Calculated properties

DFT (PBEsol) gives Ge₂O₈SnZr (P1̄) an average distance between Zr and its 6 nearest neighbours of 2.158 angstrom.

r2SCAN meta-GGA gives C₃Hf₂N₂NbZr₂ (Imm2) an average distance between Zr and its 6 nearest neighbours of 2.297 angstrom.

DFT (PBEsol) predicts that PbZrSn2O8 (Cmm2) has an average distance between Zr and its 6 nearest neighbours of 2.097 angstrom.

r2SCAN+D3(BJ) predicts that ordered Hf₀.₅Zr₀.₅Br₄ (P2) has an average distance between Zr and its 6 nearest neighbours of 2.653 angstrom and an average distance between Hf and its 6 nearest neighbours of 2.624 angstrom.